Calculated properties

MnFeAu$_{4}$Pd$_{3}$ in Cm by AM05 (remark: doubtful: it includes the strain energy of another functional's geometry) -> Mn$_{2}$Au$_{4}$Pd$_{3}$–Fe$_{2}$Au$_{4}$Pd$_{3}$ mixing energy (C2/m endmembers as reference) -2.649 meV per atom